Compound  Space group  Method  Result
Gd3NiSi2  Pnma  r2SCAN  principal EFG component V_zz at the Ni site 7.83 ×10²¹ V/m²; EFG asymmetry (Ni) 0.28; magnitude of the Ni quadrupole coupling constant 30.7 MHz; highest Ni NQR frequency 15.5 MHz
Zr3Ir2In3  P-62m  r2SCAN  principal EFG component V_zz at the Zr site 10.6 ×10²¹ V/m²; EFG asymmetry (Zr) 0.27; magnitude of the Zr quadrupole coupling constant 45.3 MHz; highest Zr NQR frequency 13.4 MHz; principal EFG component V_zz at the In site -9.51 ×10²¹ V/m²; EFG asymmetry (In) 0.47
Au5Ga4Pd  C2/m, no. 12  r2SCAN  principal EFG component V_zz at the Pd site 6.98 ×10²¹ V/m²; EFG asymmetry (Pd) 0.98; magnitude of the Pd quadrupole coupling constant 111 MHz; highest Pd NQR frequency 29.6 MHz
Co3S8  R-3, no. 148  r2SCAN  principal EFG component V_zz at the Co site 2.67 ×10²¹ V/m²; EFG asymmetry (Co) 0.84; magnitude of the Co quadrupole coupling constant 27.1 MHz; highest Co NQR frequency 5.37 MHz
CsLiMo3O10  Pnma, no. 62  r2SCAN  principal EFG component V_zz at the Cs site -4.57 ×10²¹ V/m²; EFG asymmetry (Cs) 0.57; magnitude of the Cs quadrupole coupling constant 0.379 MHz; highest Cs NQR frequency 0.078 MHz; principal EFG component V_zz at the Li site -0.15 ×10²¹ V/m²; EFG asymmetry (Li) 0.35
Mn2O24P6SnV3  P1, no. 1  r²SCAN+U  principal EFG component V_zz at the Sn site -1.06 ×10²¹ V/m²; EFG asymmetry (Sn) 0.61
Sr2Pt4As3  I-4m2  r2SCAN  principal EFG component V_zz at the Sr site 1.54 ×10²¹ V/m²; EFG asymmetry (Sr) 0.52; magnitude of the Sr quadrupole coupling constant 11.4 MHz; highest Sr NQR frequency 1.85 MHz
Ag4Ga  I4/m, no. 87  r2SCAN  principal EFG component V_zz at the Ag site 1.53 ×10²¹ V/m²; EFG asymmetry (Ag) 0.32; principal EFG component V_zz at the Ga site 0.77 ×10²¹ V/m²; EFG asymmetry (Ga) 0.00; magnitude of the Ga quadrupole coupling constant 3.17 MHz; highest Ga NQR frequency 1.58 MHz
B2NiSc  Pnma, no. 62  r2SCAN  principal EFG component V_zz at the Sc site -0.96 ×10²¹ V/m²; EFG asymmetry (Sc) 0.07; magnitude of the Sc quadrupole coupling constant 5.10 MHz; highest Sc NQR frequency 1.09 MHz; principal EFG component V_zz at the Ni site -0.79 ×10²¹ V/m²; EFG asymmetry (Ni) 0.90
AuCu3Ge  Cmcm, no. 63  r2SCAN  principal EFG component V_zz at the Ge site -7.50 ×10²¹ V/m²; EFG asymmetry (Ge) 0.92; magnitude of the Ge quadrupole coupling constant 35.5 MHz; highest Ge NQR frequency 5.49 MHz
P6Sn2Sr5  Pbam, no. 55  r²SCAN+rVV10  principal EFG component V_zz at the Sn site -7.36 ×10²¹ V/m²; EFG asymmetry (Sn) 0.23
CmZnAl3  I4mm  r2SCAN  principal EFG component V_zz at the Zn site -0.07 ×10²¹ V/m²; EFG asymmetry (Zn) 0.00; magnitude of the Zn quadrupole coupling constant 0.212 MHz; highest Zn NQR frequency 0.064 MHz
AgCl6Na2Sn  R3, no. 146  r²SCAN+rVV10  principal EFG component V_zz at the Ag site -0.38 ×10²¹ V/m²; EFG asymmetry (Ag) 0.00; principal EFG component V_zz at the Sn site -0.20 ×10²¹ V/m²; EFG asymmetry (Sn) 0.00
MnSn2Te6Tl3  C2/m, no. 12  r²SCAN+rVV10  principal EFG component V_zz at the Mn site 0.39 ×10²¹ V/m²; EFG asymmetry (Mn) 0.24; magnitude of the Mn quadrupole coupling constant 3.11 MHz; highest Mn NQR frequency 0.924 MHz; principal EFG component V_zz at the Sn site 0.86 ×10²¹ V/m²; EFG asymmetry (Sn) 0.13
LiO2Ru  Pnnm, no. 58  r2SCAN  principal EFG component V_zz at the Li site -0.07 ×10²¹ V/m²; EFG asymmetry (Li) 0.25; magnitude of the Li quadrupole coupling constant 0.069 MHz; highest Li NQR frequency 0.035 MHz; principal EFG component V_zz at the Ru site -10.4 ×10²¹ V/m²; EFG asymmetry (Ru) 0.52
LaSc3  P-6m2, no. 187  r2SCAN  principal EFG component V_zz at the La site -15.6 ×10²¹ V/m²; EFG asymmetry (La) 0.00; magnitude of the La quadrupole coupling constant 77.5 MHz; highest La NQR frequency 16.6 MHz
RaZn2As2  I4/mmm  r2SCAN  principal EFG component V_zz at the As site -0.85 ×10²¹ V/m²; EFG asymmetry (As) 0.00; magnitude of the As quadrupole coupling constant 6.41 MHz; highest As NQR frequency 3.21 MHz
Mg4Rh7Sb6  Im-3m, no. 229  r2SCAN  principal EFG component V_zz at the Mg site 2.56 ×10²¹ V/m²; EFG asymmetry (Mg) 0.00; magnitude of the Mg quadrupole coupling constant 12.3 MHz; highest Mg NQR frequency 3.70 MHz; principal EFG component V_zz at the Sb site -2.10 ×10²¹ V/m²; EFG asymmetry (Sb) 0.00
CrGe2Ni9  P4/mmm, no. 123  r2SCAN  principal EFG component V_zz at the Cr site 1.71 ×10²¹ V/m²; EFG asymmetry (Cr) 0.00; magnitude of the Cr quadrupole coupling constant 6.21 MHz; highest Cr NQR frequency 3.10 MHz; principal EFG component V_zz at the Ge site 0.34 ×10²¹ V/m²; EFG asymmetry (Ge) 0.00
MnMoSc2  P4mm, no. 99  r2SCAN  principal EFG component V_zz at the Mo site 7.45 ×10²¹ V/m²; EFG asymmetry (Mo) 0.00; magnitude of the Mo quadrupole coupling constant 3.96 MHz; highest Mo NQR frequency 1.19 MHz; principal EFG component V_zz at the Mn site -0.98 ×10²¹ V/m²; EFG asymmetry (Mn) 0.00
PS2Zr2  R-3m, no. 166  r²SCAN+rVV10  principal EFG component V_zz at the S site 0.09 ×10²¹ V/m²; EFG asymmetry (S) 0.00; magnitude of the S quadrupole coupling constant 0.148 MHz; highest S NQR frequency 0.074 MHz
(H3O)Sc(H5O2)F5·2H2O  Pc, no. 7  r²SCAN+rVV10  principal EFG component V_zz at the Sc site 1.47 ×10²¹ V/m²; EFG asymmetry (Sc) 0.84; magnitude of the Sc quadrupole coupling constant 7.84 MHz; highest Sc NQR frequency 1.55 MHz
BaLa2Te3  Immm, no. 71  r²SCAN+rVV10  principal EFG component V_zz at the Ba site -3.97 ×10²¹ V/m²; EFG asymmetry (Ba) 0.43; magnitude of the Ba quadrupole coupling constant 22.6 MHz; highest Ba NQR frequency 11.7 MHz; principal EFG component V_zz at the La site 3.28 ×10²¹ V/m²; EFG asymmetry (La) 0.03
C22H42Cl4N4Pd  C2/m, no. 12  r²SCAN+rVV10  principal EFG component V_zz at the Cl site 18.6 ×10²¹ V/m²; EFG asymmetry (Cl) 0.16; magnitude of the Cl quadrupole coupling constant 36.7 MHz; highest Cl NQR frequency 18.4 MHz
copper germanium sulphide  Cmc21, no. 36  r2SCAN  principal EFG component V_zz at the Cu site 2.95 ×10²¹ V/m²; EFG asymmetry (Cu) 0.13; magnitude of the Cu quadrupole coupling constant 15.7 MHz; highest Cu NQR frequency 7.86 MHz; principal EFG component V_zz at the Ge site -8.05 ×10²¹ V/m²; EFG asymmetry (Ge) 0.72
Cr3Cu2HfSe8  R-3m, no. 166  r2SCAN  principal EFG component V_zz at the Cu site -0.99 ×10²¹ V/m²; EFG asymmetry (Cu) 0.00; magnitude of the Cu quadrupole coupling constant 5.28 MHz; highest Cu NQR frequency 2.64 MHz; principal EFG component V_zz at the Cr site 1.15 ×10²¹ V/m²; EFG asymmetry (Cr) 0.05
Fe15Ir  Pm-3m  r2SCAN  principal EFG component V_zz at the Ir site 0.00 ×10²¹ V/m²
GaN2Sc4Si  P-6m2, no. 187  r2SCAN  principal EFG component V_zz at the N site 0.29 ×10²¹ V/m²; EFG asymmetry (N) 0.00; magnitude of the N quadrupole coupling constant 0.142 MHz; highest N NQR frequency 0.106 MHz
Mg3RuY  P21/m, no. 11  r2SCAN  principal EFG component V_zz at the Y site 7.93 ×10²¹ V/m²; EFG asymmetry (Y) 0.52; principal EFG component V_zz at the Ru site 11.5 ×10²¹ V/m²; EFG asymmetry (Ru) 0.30; magnitude of the Ru quadrupole coupling constant 128 MHz; highest Ru NQR frequency 37.6 MHz
Hf15SiO32  P1  r2SCAN  principal EFG component V_zz at the Si site 2.42 ×10²¹ V/m²; EFG asymmetry (Si) 0.76
Cl8MnNaPb2  P2/m, no. 10  r²SCAN+U+rVV10  principal EFG component V_zz at the Na site 0.52 ×10²¹ V/m²; EFG asymmetry (Na) 0.04; magnitude of the Na quadrupole coupling constant 1.31 MHz; highest Na NQR frequency 0.655 MHz; principal EFG component V_zz at the Pb site -3.20 ×10²¹ V/m²; EFG asymmetry (Pb) 0.83
Co4PdSe8  F-43m, no. 216  r2SCAN  principal EFG component V_zz at the Co site -0.57 ×10²¹ V/m²; EFG asymmetry (Co) 0.00; magnitude of the Co quadrupole coupling constant 5.74 MHz; highest Co NQR frequency 1.23 MHz; principal EFG component V_zz at the Pd site 0.00 ×10²¹ V/m²